Calculated properties

[DFT (r2SCAN)] Gd2Te3 in Pnma, (101)-oriented surface (remark: perhaps lowered by a distortion): surface energy = 0.5 J/m2
[ensemble Monte Carlo (on r2SCAN's valleys corrected by HSE06)] LiGaO2 in Pna21: mean velocity of electrons over their first 50 nm at 20 kV/cm = 0.33 10⁷ cm/s, drift velocity of electrons at 20 kV/cm = 0.374 10⁷ cm/s
[ensemble Monte Carlo (on r2SCAN's valleys corrected by HSE06)] wolframite InNbO4 (remark: with couplings borrowed from higher states): drift velocity of electrons at 300 kV/cm = 0.50 10⁷ cm/s
[DFT (r2SCAN)] Ca2LaGa4 in Immm: resistivity times mean free path = 25.3 10⁻¹⁶ Ω m², resistivity times mean free path, along the best axis = 17.2 10⁻¹⁶ Ω m², resistivity times mean free path, along the worst axis = 69.5 10⁻¹⁶ Ω m², spin polarisation of the current, negative for the minority spin = 0.00 %
[DD-r2SCANH with spin-orbit coupling] 1:2 ordered perovskite Ba3MgTa2O9: excess of the least direct gap over the band gap by DD-r2SCANH = 0.12 eV
[DFT (r2SCAN)] cubic HfO2, (111)-oriented surface: ionization energy = 7.2 eV
[r2SCAN+rVV10] D-type Er2Si2O7: bulk modulus = 154 GPa
[DFT (r2SCAN)] Hf3Rh in I-42m: bulk modulus = 136 GPa
[DFT (r2SCAN)] MgZnO2 in Pmc21: electronic permittivity by r2SCAN = 3.39
[DFT (r2SCAN)] NiGa5 in I4/mcm, (110)-oriented surface, no spin: surface energy = 0.7 J/m2
[DFT (r2SCAN)] Ni2PdSi4 in C2/m: net magnetic moment = 0.0 μB/atom
[DFT (r2SCAN)] Ba4ZnO in Immm: volume = 37 Å³/atom